crystal & system & theory & Ge-I distance at the transition state (a bond that the reaction forms) [Å] & Ge-H distance at the transition state (a bond that the reaction forms) [Å] & I-H distance at the transition state (a bond that the reaction breaks) [Å] & Ge-Ge distance at the transition state (a bond that the reaction breaks) [Å] & lower bound on the transition state's imaginary frequency [cm-1] \\
\hline
(2×1)-reconstructed Ge(100) surface with each dimer atom capped by a single I & etch step (*Ge)2(*GeI)GeI + HI(g) → (*Ge)2GeI2 + *GeHI (HI breaking the Ge-Ge dimer bond), 1.28 nm² cell & r²SCAN+rVV10 & 3.12 & 1.78 & 1.90 & 2.99 & 632 \\